Calculated properties

Crystal	Symmetry	Method	Result
PbRbPS4	Pnma, no. 62	r²SCAN+rVV10	compression modulus 22 GPa
Al4Zn3AgY2	P-4m2, no. 115	r2SCAN meta-GGA	Vzz at the Y nucleus 3.80 ×10²¹ V/m²; (Vxx − Vyy)/Vzz at the Y site 0.16; Vzz at the Ag nucleus -4.23 ×10²¹ V/m²; (Vxx − Vyy)/Vzz at the Ag site 0.00
Tl2ThSnS4	P2/m	r²SCAN+rVV10	calculated minimum vertical band gap in the presence of SOC 1.22 eV
PuLa3Rb3S8	R-3m, no. 166	r²SCAN+rVV10	E_form -2.10 eV atom⁻¹
delafossite AlAgO2	R-3m, no. 166	r2SCAN meta-GGA	electron density-of-states effective mass 0.65 mₑ; Nc at room temperature 1.3e+19 cm^-3; ΔE to next CB 4.85 eV; mh* 1.4 mₑ; effective hole mass for density of states calculations 9.5 mₑ; NV (300 K) 7.4e+20 cm^-3
Mn2CsP2	I4/mmm, no. 139	r2SCAN meta-GGA	position of the reflectivity dip 520 nm; reflectance at the local minimum of the reflection spectrum 24 %
Cs2YbBr4	I4/mmm	HSE06 hybrid DFT	calculated band gap Eg 2.86 eV
Sr2Pd4InSn3	P-4m2	r2SCAN meta-GGA	minimum Pd–Sn interatomic distance 2.66 Å; minimum Pd–In interatomic distance 2.72 Å; minimum Sr–Pd interatomic distance 3.51 Å